First-principles data

Calculations on In2PAs in P3m1 ((0001) in-plane biaxial strain of +2%) with HSEsol yield a computed smallest direct gap of 0.461 eV.
With revPBE, we obtain for HfC (hafnium(IV) carbide) in Fm-3m (same cell size and shape as TaC) a computed band gap of 0.00 eV.